Computed values

5-atom palladium cluster on the (111) surface of platinum, lowest in energy among the heaped or upright isomers by r²SCAN+rVV10 (remark: the program warned about an electronic state) => closest Pd···Pd contact within the cluster 2.60 angstrom, shortest adsorbate–Pt(surface) distance 2.59 angstrom, cluster charge by Bader (QTAIM) partitioning 0.34 e, net Hirshfeld spin moment of the cluster 0.0 μB, cluster–substrate binding energy excluding the relaxation of the detached cluster (positive = bound) 9.83 eV